Calculated properties

crystal; space group; case; functional; remark; result
Ir (iridium); Fm-3m, cubic; (100) cleavage with H occupying interstitial sites on the fracture plane, 2 H per primitive in-plane unit cell (planar density 27.08 × 10¹⁴ cm⁻²), electrically neutral cell, fracture plane between layers originally 1.92 Å apart; r2SCAN; the guests by themselves already part the crystal; "change in relaxed work of separation per H atom (bulk-to-surface segregation energy, negative if embrittling) -1.45 eV; relative shift of the relaxed separation work from the pure-crystal value -98.2 %"
C; Fd-3m; cleavage through a sheet of interstitial H in the (111) plane, 9.12 H per nm² or 1 per 2 primitive cells of the plane, neutral cell, cut between atomic planes 1.54 Å apart; r2SCAN; "not checked against measurements; may depend on the slab's thickness; the guests' form in the crystal is probably only metastable; less certain, as the guest may lift the face's reconstruction"; "change in relaxed work of separation per H atom (bulk-to-surface segregation energy, negative if embrittling) -5.05 eV; relative shift of the relaxed separation work from the pure-crystal value -95.6 %; relaxed work of separation W_sep (both surfaces combined) 0.337 J/m²"